1. hydroxylated monoclinic ZrO2(-111), with 4.5 bridging OH per nm², surface Zr atom (bonded to 6 O, and to O of the adsorbate; 1.6 Å below the adsorbate-free surface's top heavy atom) beside intact adsorbed W(CO)6, coverage 0.75 per nm²: HSE06 ΔSCF on r²SCAN+rVV10 geometries (remark: its lab check passed, but had no case like this; less sure for a transition metal in a compound) core-level Zr 3d5/2 binding-energy shift (relative to the substrate's own line) -0.21 eV